| formula | space group | case | method | remark | result |
|---|---|---|---|---|---|
| cubic Ba6HfO8 | #225 | - | HSE06 | - | calculated widest gap near the Fermi level 3.713 eV; calculated gap between filled and empty levels 3.713 eV |
| tetragonal ZrPd2Cu | #139 | (100) surface, 7.9 Å film | LDA | doubtful: it includes the strain energy of another functional's geometry | surface energy 2.32 J/m2 |
| trigonal GaAlAs2 | #156 | neutral vacancy on the arsenic sublattice (VAs) (site 2 of 6), 36-atom cell | r2SCAN | - | mean outward shift of the defect site's first shell of neighbours -0.236 Å; largest shift of a host atom 0.274 Å |
| In2GaBP4 | Pmm2 | - | LDA | doubtful: it includes the strain energy of another functional's geometry | energy of mixing from Ga3BP4 and In3BP4 in the Pmm2 structure 27.11 meV/atom |